HSE gives GaAl3S2Se4 (Cm, monoclinic) (remark: doubtful: it includes the strain energy of another functional's geometry) an excess enthalpy over a mechanical mixture of I41md Ga2SSe2 and I41md Al2SSe2 of 1.281 meV atom⁻¹.